Computed values

- orthorhombic TaV3C [#62]: DFT-r2SCAN g(E_F) 0.55 per eV per atom
- rhombohedral La3Co7C2 [#166]: DFT-r2SCAN g(E_F) 0.35 per eV per atom
- tetragonal Sc4In [#139]: DFT-r2SCAN g(E_F) 0.56 per eV per atom
- rhombohedral Fe3Rh3Si2 [#160]: DFT-r2SCAN g(E_F) 0.51 per eV per atom
- orthorhombic Ca4Au3In [#47]: DFT-r2SCAN g(E_F) 0.45 per eV per atom
- tetragonal La4BiSb2 [#122]: r2SCAN+rVV10 g(E_F) 1.09 per eV per atom
- tetragonal Mo5CrGa2 [#115]: DFT-r2SCAN g(E_F) 0.45 per eV per atom
- hexagonal ordered V2In0.5Ga0.5C [#187]: DFT-r2SCAN g(E_F) 0.61 per eV per atom
- monoclinic CsYInSe3 [#11]: r2SCAN+rVV10 g(E_F) 0.18 per eV per atom
- La2Pt4GaSb3 [P-4m2]: DFT-r2SCAN g(E_F) 0.37 per eV per atom
- LaPdGa5 [P4/mmm]: DFT-r2SCAN g(E_F) 0.41 per eV per atom
- orthorhombic Ca4AuSn8 [#25]: DFT-r2SCAN g(E_F) 0.45 per eV per atom
- hexagonal Ca2MgCu3 [#194]: DFT-r2SCAN g(E_F) 0.61 per eV per atom
- tetragonal ScIrSi3 [#107]: DFT-r2SCAN g(E_F) 0.27 per eV per atom
- tetragonal NiCu [#141]: DFT-r2SCAN g(E_F) 1.07 per eV per atom
- monoclinic Na2Cu2Se3 [#12]: DFT-r2SCAN g(E_F) 0.53 per eV per atom
- tetragonal Pd5TlTe [#123]: DFT-r2SCAN g(E_F) 0.38 per eV per atom
- Ca4Cu4Si3 [Cmcm]: DFT-r2SCAN g(E_F) 0.33 per eV per atom
- tetragonal LaTa2Ru2 [#139]: DFT-r2SCAN g(E_F) 0.74 per eV per atom
- tetragonal HfTa4Mn5 [#123]: DFT-r2SCAN g(E_F) 0.40 per eV per atom
- tetragonal Y2NiGa7 [#99]: DFT-r2SCAN g(E_F) 0.24 per eV per atom
- orthorhombic Pt3Ge2 [#63]: DFT-r2SCAN g(E_F) 0.36 per eV per atom
- monoclinic Mg3Ag6In2 [#12]: DFT-r2SCAN g(E_F) 0.29 per eV per atom
- monoclinic Y6Sb3TeSe2 [#12]: r2SCAN+rVV10 g(E_F) 0.36 per eV per atom